Computed values

HfN [P63/mmc], started as NiAs type | PET-OMAD-S (machine-learned potential) | energy relative to the P63/mmc structure 322.7 meV/atom
C [Fd-3m] | r²SCAN+rVV10 (remark: doubtful: it includes the strain energy of another functional's geometry) | energy relative to the P63/mmc structure 66.90 meV/atom
rock-salt GaTe [Fm-3m] | PET-OMat-S (machine-learned potential) (remark: doubtful: it includes the strain energy of another functional's geometry) | energy relative to the P63/mmc structure 174.6 meV/atom
CuSe [P63/mmc], started as NiAs type | MACE-MPA-0 (machine-learned potential) (remark: doubtful: it includes the strain energy of another functional's geometry) | energy relative to the P63/mmc structure 76.66 meV/atom
FeS [P-62c] | LDA (remark: doubtful: it includes the strain energy of another functional's geometry) | energy relative to the P63/mmc structure -15.98 meV/atom
germanium-IV | r²SCAN (remark: doubtful: it includes the strain energy of another functional's geometry) | energy relative to the P63/mmc structure 157.6 meV/atom
niobium nitride [P63mc] | MACE-MPA-0 (machine-learned potential) | energy relative to the P63/mmc structure 335.4 meV/atom
hexagonal FeTe [P63/mmc], started as Pnma | SevenNet-0 (machine-learned potential) | energy relative to the P63/mmc structure 0.00 meV/atom
indium monosulfide [P63/mmc], optimized from the NiAs prototype | LDA (VWN) (remark: doubtful: it includes the strain energy of another functional's geometry) | energy relative to the P63/mmc structure 102.0 meV/atom
rock-salt boron nitride | LDA | energy relative to the P63/mmc structure 1649 meV/atom
MgZn [P-6m2] | PBEsol (remark: doubtful: it includes the strain energy of another functional's geometry) | energy relative to the P63/mmc structure 83.88 meV/atom
cubic perovskite calcium manganite | PW91 (remark: not the ground state; doubtful: it includes the strain energy of another functional's geometry) | energy relative to the P63/mmc structure 0.68 meV/atom
iron arsenide [Fm-3m] | MS2 (remark: not the ground state; doubtful: it includes the strain energy of another functional's geometry) | energy relative to the P63/mmc structure 417.1 meV/atom
zinc-blende chromium antimonide | LDA (remark: doubtful: it includes the strain energy of another functional's geometry) | energy relative to the P63/mmc structure 677.0 meV/atom
α-cristobalite germanium dioxide | PBEsol | energy relative to the P63/mmc structure -156.9 meV/atom
MnZn3 [P-6m2] | LDA (remark: not the ground state; doubtful) | energy relative to the P63/mmc structure 64.18 meV/atom
HgBiO2 [P21/m] | MACE-MPA-0 (machine-learned potential) (remark: doubtful: it includes the strain energy of another functional's geometry) | energy relative to the P63/mmc structure -85.25 meV/atom
body-centered cubic silver | PET-MAD-S 1.6 (machine-learned potential) | energy relative to the P63/mmc structure 32.91 meV/atom
titanium phosphide [P-6m2] | LDA (VWN) (remark: doubtful: it includes the strain energy of another functional's geometry) | energy relative to the P63/mmc structure 84.87 meV/atom
SrO [P4/nmm] | rigid-ion Morse (force field) (remark: doubtful: it relaxed to a cell whose proportions differ from the given one's by over 8%) | energy relative to the P63/mmc structure 49.43 meV/atom
barium hydride [P42/mnm] | MACE-MPA-0+D3(BJ) (machine-learned potential) | energy relative to the P63/mmc structure 217.8 meV/atom
MgZn2 [C2/c] | revTPSS (remark: doubtful: it includes the strain energy of another functional's geometry) | energy relative to the P63/mmc structure 119.9 meV/atom
NiSb [Fm-3m] | AM05 (remark: doubtful: it includes the strain energy of another functional's geometry) | energy relative to the P63/mmc structure 304.1 meV/atom
cubic barium zirconate [Pm-3m], starting from the P4mm structure | SevenNet-l3i5 (machine-learned potential) | energy relative to the P63/mmc structure -53.62 meV/atom